DFT results

formula, symmetry, system, theory, result
GaAlN2, No. 31, "under biaxial strain of -4.5% in the (001) plane, other dimensions fixed", r²SCAN, mean nearest-neighbour distance 1.838 Å; shortest Ga–neighbor distance in the first coordination shell 1.877 Å; longest Ga–X distance (X = first-shell neighbor) 1.904 Å
Ba4Li3AgAs4, No. 44, cell parameters taken from Ba4Li3AgP4, r²SCAN, mean nearest-neighbour distance 2.857 Å; average nearest-neighbor distance at the 3-coordinate As site 2.604 Å
Hf2B3C, No. 44, cell parameters taken from Y2B3C, r²SCAN, mean nearest-neighbour distance 2.067 Å; average nearest-neighbor distance at the 12-coordinate Hf site 2.682 Å
Sn3GeSi6, No. 160, [0001]–[11-20] shear strain: +1.12%, r²SCAN, mean nearest-neighbour distance 2.451 Å; shortest Ge–neighbor distance in the first coordination shell 2.382 Å; longest Ge–X distance (X = first-shell neighbor) 2.572 Å
W3Te, Pm-3n, on the lattice of Nb3Te, r²SCAN, mean nearest-neighbour distance 2.712 Å; average nearest-neighbor distance at the 14-coordinate W site 3.061 Å
Sb3AlN3P, P3m1, on the lattice of In3AlN3P, r²SCAN, mean nearest-neighbour distance 2.175 Å; avg. 1NN shell distance (Sb site) 2.310 Å
stannite copper manganese tin sulfide, No. 121, "under biaxial strain of +1.5% in the (110) plane, other dimensions fixed", r²SCAN, mean nearest-neighbour distance 2.357 Å; shortest Cu–neighbor distance in the first coordination shell 2.327 Å; longest Cu–X distance (X = first-shell neighbor) 2.331 Å
La3PS2, No. 71, cell parameters taken from Y3PS2, GGA-PBEsol, mean nearest-neighbour distance 2.751 Å; average nearest-neighbor distance at the 6-coordinate La site 2.756 Å